La6As2SbBiP2 [C2/m]
functional: TM
remark: doubtful: it includes the strain energy of another functional's geometry
ΔH_mix relative to La6As2SbBi3 (C2/m) and La6As2SbP3 (C2/m): 36.90 meV atom⁻¹

La6As2SbBi2P [C2/m]
functional: TM
remark: doubtful: it includes the strain energy of another functional's geometry
ΔH_mix relative to La6As2SbBi3 (C2/m) and La6As2SbP3 (C2/m): 10.50 meV atom⁻¹